crystal; symmetry; functional; volume [Å³ per atom]
MoTiSiGe3; C2, no. 5; HSE06; 15
Ba2HfZrN4; I-4; SCAN; 19
NbNi2Zn; P4/mmm, no. 123; r2SCAN; 13
CaAg3Al2; Cmmm; r2SCAN; 20